Simulation summary

Mg₃Cu₂O₅ (Immm) was studied in r2SCAN, where its DOS near EF (about ±0.2 eV) equals 0.209 states/eV per atom.